Calculated properties

compound  case  method  remark  result
(-111) facet of monoclinic HfO2 hydroxylated to 2.3 terminal and 2.3 bridging OH sites per nm²  band of the O-H stretch of hydrogen-bonded OH bonded to two Hf (the lower in wavenumber of 2 such; one mode per cell) at the reacting site before the step O-H* + O-MoO2Cl* → (O)2MoO2* + HCl (earlier: MoO2Cl2 binds at O-H and loses Cl as HCl), 1.3 nm² cell  r2SCAN+rVV10  other bonds also changed, which the equation doesn't show  average length of the bonds undergoing the stretching vibration 0.990 Å; Cartesian force constant of the bonded pair projected onto the bond axis 36.7 eV/Å²; hydrogen-bonded H···O separation 1.78 Å
otherwise H-terminated Si(001)-2×1  band of the antisymmetric Si-C stretch of C bonded to four Si (mixed with the rock of SiH2 bonded to C and Cl; the higher in wavenumber of 2 such; one mode per cell) at the reacting site after the step SiH2Cl2(g) → SiH2Cl* + Cl* (at the two atoms of one dimer (bare Si and bare C)), 2.4 nm² cell  r2SCAN+rVV10  the product may have lower forms  average length of the bonds undergoing the stretching vibration 1.990 Å; Cartesian force constant of the bonded pair projected onto the bond axis 6.0 eV/Å²; fraction of the band's vibrational character from the assigned motion 50 %
hydroxylated α-Al2O3(0001) surface with 15.3 bridging OH groups per nm²  band of the Al-O stretch of OH bonded to two Al (5 modes per cell) at the reacting site before the step O-H* + O-HfCl3* → (O)2HfCl2* + HCl (earlier: HfCl4 binds at O-H and loses Cl as HCl), 1.4 nm² cell  r2SCAN+rVV10  -  average length of the bonds undergoing the stretching vibration 1.804 Å; Cartesian force constant of the bonded pair projected onto the bond axis 11.8 eV/Å²
β-Si3N4(0001) functionalized with NH2 at 6.0/nm² and NH at 6.0/nm²  band of the symmetric C-H stretch of CH2 bonded to C and N (mixed with the C-H stretch of CH3 bonded to N; one mode per cell) at the reacting site after the step N-Hf(NH2)(NEtMe)2* + NH3 → N-Hf(NH2)2(NEtMe)* + HNEtMe (earlier: Hf(NEtMe)4 binds at N-H and loses NEtMe as HNEtMe, then NH3 replaces the grafted group's NEtMe with NH2, releasing HNEtMe), 1.5 nm² cell  GGA-PBEsol  the product may have lower forms  average length of the bonds undergoing the stretching vibration 1.118 Å
clean low-quartz SiO2(0001) terminated by siloxane bridges  band of the antisymmetric Hf-N stretch of N bonded to two C and Hf (mixed with the rock of CH3 bonded to C; 2 modes per cell) at the reacting site after the step Hf(NEtMe)4 → Hf(NEtMe)3* + NEtMe*, 1.4 nm² cell  r2SCAN+rVV10  the product may have lower forms  average length of the bonds undergoing the stretching vibration 2.044 Å; Cartesian force constant of the bonded pair projected onto the bond axis 17.6 eV/Å²; fraction of the band's vibrational character from the assigned motion 31 %
a-InGaZnO4 terminated by OH at an areal density of 6.9 nm⁻²  band of the O-H stretch of hydrogen-bonded OH bonded to Si (one mode per cell) at the reacting site after the step O-SiH2(NEt2)* + H2O → O-SiH2(OH)* + HNEt2 (earlier: SiH2(NEt2)2 binds at O-H and loses NEt2 as HNEt2), 1.2 nm² cell  GGA-PBEsol  one small patch, and a learned potential made the glass; the product may have lower forms  average length of the bonds undergoing the stretching vibration 1.027 Å
clean Al(111)  band of the antisymmetric C-H stretch of CH3 bonded to N (2 modes per cell) at the reacting site after the step SiMe3(NMe2) → SiMe3* + NMe2*, 1.1 nm² cell  r2SCAN+rVV10  the product may have lower forms  average length of the bonds undergoing the stretching vibration 1.096 Å; Cartesian force constant of the bonded pair projected onto the bond axis 28.4 eV/Å²
Ge(111) with a full monolayer of H in on-top sites  band of the Ge-Si stretch of Si bonded to three C and Ge (mixed with the skeletal bend at Si bonded to three C and Ge; one mode per cell) at the reacting site after the step Ge-H* + SiMe3(NMe2) → Ge-SiMe3* + HNMe2, 1.2 nm² cell  rev-vdW-DF2  the product may have lower forms  average length of the bonds undergoing the stretching vibration 2.438 Å
clean W(110)  band of the C-O stretch of O bonded to C and W (mixed with the antisymmetric deformation of CH3 bonded to C; the higher in wavenumber of 2 such; one mode per cell) at the reacting site after the step Ru(dmbd)(CO)3 → Ru(dmbd)(CO)2* + CO* (dmbd = 2,3-dimethylbutadiene), 1.1 nm² cell  GGA-PBEsol  the product may have lower forms  average length of the bonds undergoing the stretching vibration 1.263 Å
hydroxylated (001)-oriented monoclinic ZrO2 surface with 7.5 × 10¹⁴ bridging OH/cm²  band of the O-H stretch of OH bonded to two Zr (3 modes per cell) at the reacting site before the step O-H* + MoO2Cl2 → O-MoO2Cl* + HCl, 1.1 nm² cell  r2SCAN+rVV10  -  average length of the bonds undergoing the stretching vibration 0.961 Å; Cartesian force constant of the bonded pair projected onto the bond axis 49.5 eV/Å²
Ru(0001), with a quarter layer of O in hcp hollows (2×2)  band of the C-H stretch of CH2 bonded to C and Ru (the lower in wavenumber of 2 such; one mode per cell) at the reacting site after the step Pt(MeCp)Me3 → C9H15Pt* + H* (Pt(MeCp)Me3 dissociates at a C-H bond of the ring's methyl), 1.0 nm² cell  r2SCAN+rVV10  the product may have lower forms  average length of the bonds undergoing the stretching vibration 1.099 Å; Cartesian force constant of the bonded pair projected onto the bond axis 28.4 eV/Å²
Ir(111), with a quarter layer of O in fcc hollows (2×2)  band of the symmetric C-H stretch of CH2 bonded to C and Ir (one mode per cell) at the reacting site after the step Ru(EtCp)2 → C14H17Ru* + H* (Ru(EtCp)2 dissociates at a C-H bond of an ethyl's CH3), 1.0 nm² cell  rev-vdW-DF2  the product may have lower forms  average length of the bonds undergoing the stretching vibration 1.104 Å
hydroxylated hexagonal La2O3(0001), with 10.0 OH per nm²  band of the antisymmetric Hf-O stretch of O bonded to Hf and three La (mixed with the antisymmetric La-O stretch of O bonded to Hf and three La; one mode per cell) at the reacting site after the step O-H* + O-HfCl3* → (O)2HfCl2* + HCl (earlier: HfCl4 binds at O-H and loses Cl as HCl), 1.2 nm² cell  rev-vdW-DF2  one of several forms of this termination; the product may have lower forms  average length of the bonds undergoing the stretching vibration 2.035 Å